| crystal | case | method | remark | adsorbate-induced vacuum level shift relative to the adsorbate-free surface [eV] |
|---|---|---|---|---|
| fluorinated wurtzite ZnO(10-10), with 11.9 F per nm² | reacted HF (split into F (on Zn) and H (on O)), coverage 0.75 per nm² | r2SCAN on r2SCAN+rVV10 geometries | the surface is metastable, as it has a lower form; other products may be lower | -0.24 |